| Formula | Symmetry | Case | Functional | Remark | Result |
|---|---|---|---|---|---|
| a-InGaZnO4 with 6.9 surface OH sites per nm² | - | loss peak (mostly the Si-H stretch of SiH3 bonded to O; the lower in wavenumber of 2 such) in the infrared difference spectrum (after less before, reacting groups only, field normal to the surface, 20 cm-1 line width) of the step O-H* + O-SiH3* → (O)2SiH2* + H2 (earlier: SiH3(NiPr2) binds at O-H and loses NiPr2 as HNiPr2), supercell cross-section 1.2 nm² | r2SCAN+rVV10 | not checked against measurements; one small patch, and a learned potential made the glass; the product may have lower forms | infrared (IR) absorption intensity lost per simulation cell, as for one line of the same height 32 km/mol |
| otherwise uncovered (10-10) surface of GaN | - | reaction NH3(g) + CH3* → NH2* + CH4(g) (exchange with a surface group; the molecule's H atom bonds to the surface group's C atom, and the rest of the molecule stays on the surface) at a surface B atom next to N, H on an adjacent N, 1.32 nm² surface cell | rev-vdW-DF2//r2SCAN+rVV10 | not checked against measurements | energy barrier measured from the adsorbed state 1.85 eV; E_TS relative to separated reactants 0.34 eV; activation energy of the reverse reaction starting from the adsorbed products 1.19 eV |
| one nitrogen atom on free-standing monolayer hexagonal BN with a 21.8° tilt boundary made of pentagons and heptagons, with B–B bonds | - | relaxed defect not equivalent on both faces, the upper face chosen by convention | rev-vdW-DF2 on r2SCAN+rVV10 geometries | r2SCAN+rVV10 missed the one such barrier measured; bonds of the sheet break open; changing places with one of the sheet's atoms may be far easier; partly strain, at r2SCAN+rVV10's lattice constant | TS energy for crossing the sheet (free-atom reference) -1.83 eV; transition-state energy for passing through the sheet, relative to ½ N2 3.28 eV; energy relative to an adatom on the pristine sheet, at the transition state for passing through -1.32 eV |
| amorphous In-Ga-Zn oxide (In:Ga:Zn = 3:2:1) | - | H on metal at interstitial H (charge -1) | r2SCAN meta-GGA | such values missed their lab check, which had only other elements; a learned potential made the glass; some sites aren't minima in HSE06; some sites include a lasting rearrangement of the glass; most sites probably have a lower form | ⟨abs(C_Q)⟩ of ²H over 4 sites bonded to 1 In and 1 Ga 0.063 MHz; ⟨abs(C_Q)⟩ of ²H over 7 sites bonded to 1 In and 1 Zn 0.062 MHz |
| C_O + H near the interface of amorphous SiO2 on amorphous InGaZnO4 | - | 6.4 Å into the a-InGaZnO4 from interface 2 | HISS | one site in one model; includes a wider rearrangement of the stack; an unsure charge correction; its depth differs with its charge; not checked against measurements | detachment energy of hydrogen as a free atom, with the charge state staying at +6 0.12 eV; detachment energy of hydrogen as a free atom, with the charge state staying at +4 0.81 eV; detachment energy of hydrogen as a free atom, with the charge state staying at +3 3.82 eV; H binding energy with E_F at the valence band edge of a-InGaZnO4 (free-atom reference, positive = bound) 6.12 eV; detachment energy of hydrogen as a free atom when the Fermi level lies at midgap of amorphous InGaZnO4 4.34 eV |
| a Si vacancy near the interface of nitrided SiO2 on the polar faces of 4H-SiC | - | 1.3 Å into the 4H-SiC from interface 2, the C face, (000-1), of 4H-SiC against nitrided SiO2, at a site bonded to 2 C + 2 N | r2SCAN meta-GGA | one site in one model; one charge is only metastable; the same calculation in HSE06 missed its lab check | trap energy E_T − E_V for the -3/-4 transition, with E_V of 4H-SiC 3.56 eV |
| gas-phase dissociative electron attachment e⁻ + YEt2(NH2) → YEt2⁻ (rearranged) + NH2 | - | - | PBE0-D3(BJ)//ωB97X-D3(BJ) | not checked against measurements | reaction threshold energy from thermochemistry at 0 K 3.41 eV |
| gallium monoarsenide | #216 | vacancy on the As sublattice at the Ga core of the Lomer edge dislocation, Burgers vector 1/2⟨110⟩, line along ⟨110⟩, glide plane (001), core structure: 5/7 ring, one defect per 16.0 Å of line | r2SCAN meta-GGA | this method missed its lab check in Si; may be much too strong, as the cell's other dislocations add to the shear; includes the potential of a charged line, which depends on the cell; the crystal between the cell's cores is strongly sheared | binding energy to the dislocation (positive = attractive) at a Fermi level 0.24 eV above the VBM 2.25 eV; binding energy to the dislocation (positive = attractive) at a Fermi level 0.37 eV above the VBM 2.25 eV |
| aqueous [Ce(C2H6O7P2)(OH)(H2O)5]⁺ | - | dodecahedral, singlet, ligand bound by 2 phosphoryl O, protonated at alcohol O and phosphoryl O ×2; ligand, in any protonation state: 1-hydroxyethane-1,1-diphosphonate | B3LYP-D4/C-PCM with no outer waters | - | length of the O–H bond to the most positive H atom 0.971 Å; zero-point vibrational energy 630.0 kJ mol⁻¹; coordination number of the Ce center 8 |
| pristine Mo(110) slab | - | band of the symmetric Mo-N stretch of N bonded to C and three Mo (mixed with the motion of the slab's own bonds; one mode per cell) at the reacting site after the step NMe2* → NMe* + CH3* (earlier: NMe2 is adsorbed alone), supercell cross-section 1.1 nm² | rev-vdW-DF2 | such values missed their lab check in r2SCAN+rVV10; the product may have lower forms | harmonic wavenumber 405 1/cm |
| monoclinic ZrO2 | P21/c | Pd on Zr's site, charge +1, spin 1/2, about C1 symmetry, nucleus: O with 3 Zr at 2.05 to 2.21 Å, 2.76 Å from the atom with the most spin | PBEsol on HSE06 geometries | a lower, rearranged state exists | Fermi contact hyperfine coupling a_iso of ¹⁷O -5.60 MHz; ¹⁷O anisotropic hfi parameter (A∥ − a)/2 -11.9 MHz; net unpaired spin inside the atomic Voronoi polyhedron 0.076 electrons |
| hafnium(IV) oxide | #29 | cleavage fracture on (010) planes, polar orthorhombic structure, axes b < c < a, cut between atomic planes 0.71 Å apart, with O outermost on both sides | r2SCAN meta-GGA | on a k-mesh that may miss the band edges | calculated band-gap energy at an unrelaxed cleavage opening of 0.15 Å 4.58 eV; calculated band-gap energy at an unrelaxed cleavage opening of 0.3 Å 4.26 eV; calculated band-gap energy at an unrelaxed cleavage opening of 0.45 Å 4.03 eV; calculated band-gap energy at an unrelaxed cleavage opening of 0.6 Å 3.87 eV; calculated band-gap energy at an unrelaxed cleavage opening of 0.8 Å 3.75 eV; calculated band-gap energy at an unrelaxed cleavage opening of 1.05 Å 3.67 eV |
| nitrogen on the oxygen site near the Al2O3/GaN(0001) interface | - | depth 1.1 Å in the amorphous Al2O3 from interface 1 (Ga-polar (0001) GaN/a-Al2O3), site with 2 Al and 1 Ga neighbours | HSE06 hybrid DFT | one site in one model; the glass itself may hold the carrier; includes a wider rearrangement of the stack; its depth differs with its charge; this method missed its lab check; includes rebonding | total mass-weighted displacement, +2/0 9.5 amu^½ Å |
| In-Ga-O in the amorphous phase (In:Ga at. ratio 1:2) | - | In atom (with a share of the trapped electrons; neighbours O at 2.17, 2.29, 2.31 and 2.34 Å; nearest metal Ga at 2.60 Å; 3.25 Å from the defect) at interstitial H (charge -1; as a hydroxyl; nearest metals Ga at 2.4 Å, Ga at 2.5 Å, Ga at 2.6 Å, Ga at 2.6 Å and In at 2.8 Å) | r2SCAN meta-GGA | a learned potential made the glass; metals trap two of the electrons, and in HSE06 such forms are almost never as stable as charge +1; includes a lasting rearrangement of the glass | increase in s-electron count within the atomic sphere relative to the same atom without the defect 0.16 |
| reaction Ni(iPr-amd)2* → Ni(CH3CH(CH2)NC(CH3)NCH(CH3)CH3)(iPr-amd)* + H* on Al/Ni-terminated NiAl(110) precovered with 12.2 Al per nm² | - | 1.64 nm² cell, iPr-amd: N,N'-diisopropylacetamidinate | rev-vdW-DF2 | this method missed its lab check on clean surfaces' barriers; the surface itself rearranges | E_TS − E_IS, with the adsorbed reactant as initial state 1.25 eV |
| single interstitial Ir atom in a-WO3 | - | Fermi level at the middle of the band gap | HSE06 on r2SCAN geometries | not checked against measurements; a learned potential made the glass | energetically favored charge state 3 e |
| transition state in the aqueous cleavage of the Si-O bond of Si(CH=CH2)(CH3)2-OSiH3 (a cluster model of a silylated oxide or low-k film) by acid hydrolysis with H3O⁺ | - | 3 further explicit waters, etchant at 1 mol/L, direct path with no adduct; at this point: Si-O forms, Si-O breaks and H transfer | ωB97M-V/SMD//B3LYP-D4 | - | Wiberg bond index of the Si–O bond to the leaving group 0.51; partial charge on the central Si from IAO population analysis 1.52 e; intrinsic atomic orbital (IAO) charge of the departing oxygen -0.84 e; WBI(Si–O, forming) 0.07 |
| gas-phase dissociative electron attachment e⁻ + CuCp(N2) → Cu(N2) + Cp⁻ | - | - | CCSD(T)//ωB97X-D3(BJ) | not checked against measurements; some of this molecule's thresholds have a large triples correction; a ligand is only loosely held, with no true bond | reaction threshold energy from thermochemistry at 0 K 2.05 eV |
| hafnium zirconate | #7 | gallium–tungsten defect pair (Ga_{Hf}–W_{Hf}), polar orthorhombic phase, Hf and Zr in alternate (001) planes, charge +1, atom: O with 1 Ga at 2.07 Å, 1 W at 2.18 Å and 2 Zr at 2.18 to 2.39 Å, 2.1 Å from the defect | PBEsol ΔSCF on r2SCAN geometries | such values missed their lab check | O 1s core-level shift relative to the same site in the perfect crystal 0.05 eV; O 1s BE shift referenced to the mean over O sites in the pristine host 0.27 eV |
| pristine Ru(0001) slab | - | band of the antisymmetric deformation of CH3 bonded to N (mixed with the umbrella of CH3 bonded to N; the higher in wavenumber of 2 such; 2 modes per cell) at the reacting site before the step SiMe3* → SiMe2* + Me* (earlier: SiMe3(NMe2) dissociates at its bond to NMe2), supercell cross-section 1.0 nm² | rev-vdW-DF2 | not checked against measurements | IR intensity per cell with the field normal to the surface 2.7 km/mol |
| Ge-N scission by HF2⁻ at an oxidized Ge nitride surface (aqueous, cluster model GeF3-NHGe(OH)3) | - | plus 3 explicit H2O, etchant conc. 1 M, proceeding associatively | r2SCAN-D4/SMD//B3LYP-D4 | this method missed its lab check; in ωB97M-V/SMD it lies below a neighboring minimum, so is no barrier from that side | G(TS2, 3 H transfers) − G(separated reactants) at 25 °C -45.5 kJ mol⁻¹ |
| amorphous In-Ga oxide (In:Ga = 2:1) | - | O atom (bonded to 3 In and 1 Ga; 3.93 Å from the defect) at an O vacancy (charge 0; the missing O was bonded to 4 In; nearest metals In at 1.7 Å, In at 1.9 Å, In at 2.3 Å, In at 2.4 Å and Ga at 3.5 Å) | LAK on r2SCAN geometries | such values missed their lab check; a learned potential made the glass; it may ionize in a larger cell | C_Q (e²qQ/h) of ¹⁷O -2.12 MHz |
| a-GeO2 | - | reaction Ge-O + NH3 → Ge-NH2 + H-O of one molecule with one Ge-O bond, one site chosen for a low-lying TS, d(Ge–O) = 1.75 Å, ∠Ge–O–Ge = 160°, 4 O on the attacked Ge, 2 Ge on the leaving O | r2SCAN+rVV10 | this method missed its lab check on reaction energies; a learned potential made the glass; the product is barely a minimum | ΔE_r with respect to the isolated gas molecule and the empty glass host (exothermic if < 0) -0.27 eV |
| second transition state in the aqueous cleavage of the Si-O bond of SiF3-OAl(OH)2(H2O) (a cluster model of a silicate of Al) by HF2⁻ | - | 3 further explicit waters, etchant at 1 mol/L, associative path; at this point: 2 H transfers | ωB97M-V/SMD//B3LYP-D4 | - | Wiberg bond index of the Si–O bond to the leaving group 0.63; partial charge on the central Si from IAO population analysis 2.06 e; intrinsic atomic orbital (IAO) charge of the departing oxygen -0.93 e |
| V_SiH_2 complex near the SiO2/Si0.75Ge0.25(001) interface with the Si0.75Ge0.25 strained to Si | - | within Si0.75Ge0.25, 3.5 Å from interface no. 1 | HISS | one site in one model; a nearby site is lower; a lower state of another sort isn't counted; not checked against measurements | binding energy against dissociation into 2 free H atoms (positive = bound), with charge -2 conserved 6.05 eV; dissociation energy into 2 free H atoms, Fermi level at the CBM of Si0.75Ge0.25 6.18 eV |
| amorphous In-Ga-Zn oxide (In:Ga:Zn = 1:2:1) | - | O atom (neighbours Ga at 1.84 Å (which has 3 O), Zn at 1.88 Å (4 O), In at 2.04 Å (6 O); 3.01 Å from the defect) at an O vacancy holding one H (charge 0; as H on metal; the missing O was bonded to 2 Ga and 1 Zn; nearest metals Zn at 1.7 Å, Ga at 1.9 Å, Ga at 1.9 Å, Ga at 3.1 Å and Zn at 3.3 Å) | r2SCAN meta-GGA | a learned potential made the glass; it may ionize in a larger cell; this form is never the stable one in HSE06 | s-channel spin population in the atom's projector augmented-wave sphere 0.009 electrons; n_p↑ − n_p↓ within the atomic PAW sphere 0.039 electrons |
| Ni-site Y in amorphous Ni55W45 | - | averaged over the different sites | RPBE on r2SCAN geometries | not checked against measurements; a learned potential made the glass | substitution energy relative to bulk Y and bulk Ni 1.73 eV |
| product complex of the gas-phase ligand exchange Ir(hfac)(CO)2 + SiH3N(CH3)2 → Ir(N(CH3)2)(CO)2 + SiH3OC(CF3)(CHC(CF3)(O)) | - | singlet; hfac: hexafluoroacetylacetonate | ωB97X-D3(BJ) | - | entropy relative to the separated reactants at 298 K and 1 bar -208.6 J/(mol K); d(Ir–Si) of the additional bond between the reactants 2.73 Å; Ir-Si Mayer bond order (extra bond between the reactants) 0.22; d(Ir–H) of the additional bond between the reactants 1.71 Å; Ir-H Mayer bond order (extra bond between the reactants) 0.48; total Hirshfeld charge of the reactant 1 fragment -0.04 e |
| 4H-carborundum | - | aluminum–chlorine defect pair (Al_{Si}–Cl_{C}), 4H polytype, charge -2, on the C site with 4 Si at 1.88 to 1.90 Å and the Si site with 4 C at 1.88 to 1.89 Å, atom: Cl with 3 Si at 2.15 to 2.61 Å and 1 Al at 2.23 Å, part of the defect | HSE06 ΔSCF on r2SCAN geometries | such values missed their lab check, which had only other elements | Cl 2p core-level shift with respect to Cl_C in the +3 charge state -3.05 eV |
| a-Hf2Si2O5N2 | - | reaction Hf-O + NH3 → Hf-NH2 + H-O of one molecule with one Hf-O bond, averaged over 3 representative bonds | rev-vdW-DF2 on r2SCAN+rVV10 geometries | barely checked against measurements; a learned potential made the glass; probably about 0.2 eV too low, to judge by coupled cluster on molecules; the search is unsure in glasses with a metal; at some sites the attacked bond doesn't fully break | energy of the activated complex relative to the free gas and the bare glass 1.90 eV |
| gallium mononitride | - | gallium-site cobalt (Co_{Ga}), charge +1, spin 5/2, about C3v symmetry, nucleus: Ga with 4 N at 1.94 to 1.96 Å, 5.2 Å from the atom with the most spin | DD-PBE0 on HSE06 geometries | - | e²qQ/h for ⁶⁹Ga 5.50 MHz; net unpaired spin inside the atomic Voronoi polyhedron -0.001 electrons |
| indium monophosphide | - | indium-on-phosphorus antisite defect (In_{P}), charge -1, spin 1/2, about Cs symmetry, nucleus: P with 4 In at 2.56 to 2.57 Å, 4.26 Å from the atom with the most spin, mean of 2 alike | r2SCAN on HSE06 geometries | the isotropic part lacks core polarization | isotropic ³¹P hyperfine coupling constant 92.6 MHz; dipolar ³¹P hyperfine coupling T (A∥ = A_iso + 2T) 20.4 MHz |